Calculations on the etch step (*O)3Si(OCH3) + H2O(g) → (*O)3Si(OH) + CH3OH(g) (H2O replacing OCH3) on low-cristobalite SiO2(101) carrying 4.9 single silanol (≡Si–OH) sites per nm² (lateral cell size: 1.63 nm²) with transition-state theory on HSE06-D3(BJ)//r2SCAN+rVV10 (remark: r2SCAN+rVV10 missed its lab check on barriers) yield a log10 of the elementary-step rate per free surface site in s⁻¹ from the gas at p = 1 Torr and T = 25 °C of -14.5, a log10 of the elementary-step rate per free surface site in s⁻¹ from the gas at p = 1 Torr and T = 250 °C of -7.6, a log10 of the elementary-step rate per free surface site in s⁻¹ from the gas at p = 1 Torr and T = 600 °C of -3.9, a log₁₀ of the surface reaction rate constant k (s⁻¹) from the adsorbed state at 25 °C of -14.1, a log₁₀ of the surface reaction rate constant k (s⁻¹) from the adsorbed state at 250 °C of -2.9 and a log₁₀ of the surface reaction rate constant k (s⁻¹) from the adsorbed state at 600 °C of 3.1. Calculations on the reaction SiH4(g) + Cl* → H* + SiH3Cl(g) (exchange with a surface group; the two bonds swap partners) at a surface Si atom on chlorine-terminated Si(001)-2×1 surface, in-plane strain −1.5% (positive = tensile) (2.29 nm² simulation cell) with transition-state theory on ωB97M-V//r2SCAN+rVV10 with a CCSD(T) cluster correction (remark: not checked against measurements) yield a common logarithm of the barrier-crossing frequency per free site, in s⁻¹, from the gas at 1 Torr and 400 °C of -9.8, a common logarithm of the barrier-crossing frequency per free site, in s⁻¹, from the gas at 1 Torr and 600 °C of -6.8, a common logarithm of the barrier-crossing frequency per free site, in s⁻¹, from the gas at 1 Torr and 800 °C of -4.9 and a common logarithm of the barrier-crossing frequency per free site, in s⁻¹, from the gas at 1 Torr and 1000 °C of -3.6.